## InGaZnO$_4$ (amorphous), O atom (bonded to 2 In and 1 Ga; 3.62 Å from the defect) at an O vacancy holding one H (charge +1; as H on metal; the missing O was bonded to 2 In and 1 Zn; nearest metals In at 2.0 Å, In at 2.2 Å, Zn at 2.6 Å, Ga at 3.4 Å and Ga at 3.6 Å)
DFT (r2SCAN) results
remark: such values missed their lab check; a learned potential made the glass; includes a lasting rearrangement of the glass
¹⁷O NMR quadrupolar coupling parameter C_Q: 6.07 MHz
EFG asymmetry parameter η: 0.33